Computed values

Calculations on Mn2Fe4GeSi (R-3m) with r2SCAN yield a theoretical bandgap energy of 0.00 eV.